Calculated properties

* Si(100)-(2×1):H (one H on each dimer atom) with 5.1 H per nm² replaced by I, removal of one surface atom as SiI4(g), 1.18 nm² supercell: r2SCAN+rVV10 (remark: not checked against measurements; an upper bound) energy required for removal at the least strongly held site found, any ligands being taken from the surface 6.99 eV
* gaseous WOI2, name: diiodooxotungsten: binary-encounter-Bethe (BEB) theory on Hartree-Fock orbitals with an ωB97M-V threshold (remark: not checked against measurements; its ionization threshold is unsure; Hartree-Fock's electronic state may differ from DFT's) k_ion (Maxwellian electrons, kBT = 2 eV) 5.9e-16 m³/s, k_ion (Maxwellian electrons, kBT = 3 eV) 4.5e-15 m³/s, k_ion (Maxwellian electrons, kBT = 5 eV) 2.7e-14 m³/s, k_ion (Maxwellian electrons, kBT = 10 eV) 1.2e-13 m³/s
* rutile GeO2, Ru_Ge, global-minimum configuration found for each charge state: hybrid DFT (HSE06) (remark: the supercell may bias an open shell's anisotropy; not checked against measurements) (+1/0) charge transition level above the VBM at -1.5% hydrostatic volume change 0.873 eV, (+1/0) charge transition level above the VBM at +1.5% hydrostatic volume change 0.893 eV, CTL (+1/0) referenced to the valence band edge, -2% in-plane biaxial strain on (001) 0.827 eV, CTL (+1/0) referenced to the valence band edge, +2% in-plane biaxial strain on (001) 0.987 eV, defect level E(+1/0) − Ev, uniaxially stressed along [100] to -1% strain 0.879 eV, defect level E(+1/0) − Ev, uniaxially stressed along [100] to +1% strain 0.900 eV
* a free-standing (110) film of 3 cation layers cut from cubic (Fm-3m) HfO2, bare, held to its symmetry: r2SCAN on r2SCAN+rVV10 geometries (remark: not checked against measurements; keeps its phase only while its symmetry is held) surface formation energy (mean of both faces) 2.0 J/m², energy measured from that of the bulk P21/c monoclinic structure 1699.5 meV per cation, magnitude of the vacuum-level step across the film 0.00 eV